Calculated properties

substitutional Ga on the Ta site in amorphous Ta4N, mean value over the sites sampled by PBEsol on r2SCAN geometries (remark: not checked against measurements; a learned potential made the glass; sites were chosen for an easy hop of the host's atom) => energy gained on bringing a Ta vacancy from far away to a neighbouring site 0.00 eV, vacancy-mediated migration barrier into an adjacent Ta vacancy 0.40 eV, difference in vacancy-mediated diffusion activation energy from Ta self-diffusion, taken as barrier difference less vacancy binding energy -0.35 eV
substitutional Ti on the Ta site in amorphous Ni50Ta50, mean value over the sites sampled by RPBE on r2SCAN geometries (remark: not checked against measurements; a learned potential made the glass; only 2 sites gave a value; sites were chosen for an easy hop of the host's atom) => energy gained on bringing a Ta vacancy from far away to a neighbouring site 0.10 eV, vacancy-mediated migration barrier into an adjacent Ta vacancy 0.12 eV